Computed values

1. Zr2WPt (P4/mmm): r²SCAN unscreened plasma energy of free electrons 4.79 eV, least unscreened plasma energy over polarisations 4.14 eV, lowest plasmon 12.78 eV, sunlight absorbed by an opaque piece 39 %, daylight through a 10 nm film 14 %, width of hyperbolic range 0.00 eV
2. monoclinic C13H15FN2O2 (No. 15): r2SCAN+rVV10 electrons per atom (filled shells, C 2p) 2.7, band centre from the valence band top (filled shells, C 2p) -5.06 eV, electrons per atom (filled shells, H 1s) 0.6, band centre from the valence band top (filled shells, H 1s) -6.49 eV, electrons per atom (filled shells, O 2p) 5.0, band centre from the valence band top (filled shells, O 2p) -4.01 eV